Compound, Space group, System, Theory, Elastic Debye temperature θD [K]
Li3PS2Se2, P-42m, "Cmm2 configuration, 57% heteroatomic pairs", PET-OMAD-S (machine-learned potential), 238.5
ordered In0.5Al0.5Sb, R3m, -, PBEsol, 231.1
Ga5AlP5As, Cm, -, GFN1-xTB (tight binding), 338.5
RuP2, Pnnm, on the lattice of RuAs2, r2SCAN+rVV10, 578.7